Calculated properties

Within r²SCAN, the (100) tetragonal SrPt4Si4 surface (I422) is found to have a surface energy per unit area of 1.11 J/m2.
Within r²SCAN, the (023) surface of monoclinic La2W3O12 (lanthanum(III) tungstate) (C2/c) is found to have a surface energy per unit area of 0.62 J/m2.
the (10-2) triclinic Bi2AsS2 surface (P-1) was studied in r2SCAN+D4, where its surface energy per unit area equals 0.24 J/m2.
Within r2SCAN+rVV10, the (132) tetragonal ordered Hg0.2Cd0.8Te surface (I-4) is found to have a surface energy per unit area of 0.35 J/m2.
Within r²SCAN, the (310) surface of cubic TaO (tantalum monoxide) (Pm-3m) is found to have a surface energy per unit area of 2.10 J/m2.
The (110) surface of Y16TiRh15 (Fm-3m) was studied in r²SCAN, where its surface energy per unit area equals 1.33 J/m2.
the (210) cubic Nb3Bi surface (Pm-3n) was studied in r²SCAN, where its surface energy per unit area equals 1.91 J/m2.
The (001) surface of Zn4TeSe3 (I-42m) was studied in r2SCAN+rVV10, where its surface energy per unit area equals 0.67 J/m2.
the (001) tetragonal NaMg4Pd5 surface (P4/mmm) was studied in GGA-PBEsol, where its surface energy per unit area equals 0.61 J/m2.
Within r²SCAN, the (110) surface of Mg3Rh3Ga (Cmmm) is found to have a surface energy per unit area of 1.35 J/m2.
the (311) diamond cubic tin surface was studied in r2SCAN+rVV10, where its surface energy per unit area equals 0.86 J/m2. As measured, Sn (phase not stated) has a mean surface energy of 0.685 J/m² (at high temperature, zero creep).
Within r²SCAN, the (10-14) beta-molybdenum diboride surface (R-3m) is found to have a surface energy per unit area of 2.40 J/m2.
Within r²SCAN, the (221) cubic Mo3Zn2N surface (P4_132) is found to have a surface energy per unit area of 2.20 J/m2.
The (111) surface of orthorhombic Ni3(AsO4)2 (nickel arsenate) (Cmce) was studied in r²SCAN, where its surface energy per unit area equals 1.22 J/m2.
Within r²SCAN, the (110) cubic CrAl7 surface (Fm-3m) is found to have a surface energy per unit area of 1.17 J/m2.
the (105) tetragonal NaSmO2 surface (I4_1/amd) was studied in r²SCAN, where its surface energy per unit area equals 0.97 J/m2.